Within r2SCAN+rVV10, initially bare Cu(111), after adsorbing 13.7 N per nm² (0.66 nm² cell) (remark: a rebuilt layer, which a real surface needn't reach; from a provisional projection) is found to have an average ICOHP of the intact Cu–Cu back bonds before surface modification, for a lifted surface Cu that binds 2 added N of -0.85 eV and a mean ICOHP of the surviving back bonds to copper after modification, for a lifted surface copper atom bonded to 2 of the added nitrogen atoms of -0.44 eV.